Formula & Symmetry & Functional & αL (directional mean, 300 K, PBEsol) [ppm/K] & Average linear thermal expansion coefficient from 300 to 1000 K calculated with PBEsol [ppm/K] & PBEsol temperature derivative of pressure at constant volume at 300 K [MPa/K] \\
\hline
Zr3Nb6Ge2C7 & R-3m & PBEsol, quasi-harmonic to first order & 6.1 & 7.1 & 4.21 \\